Calculated properties

Be<sub>2</sub>Hg<sub>4</sub>TeSe<sub>5</sub> (space group Cm), -3% biaxial strain in the (001) plane
functional: PET-OMAD-S+D3(BJ) (machine-learned potential)
remark: without LO-TO splitting
highest-frequency Γ mode without LO–TO splitting: 548 cm^-1

WPd<sub>3</sub> (space group I4/mmm), at 5 GPa
functional: HSE06
remark: without LO-TO splitting
highest-frequency Γ mode without LO–TO splitting: 242 cm^-1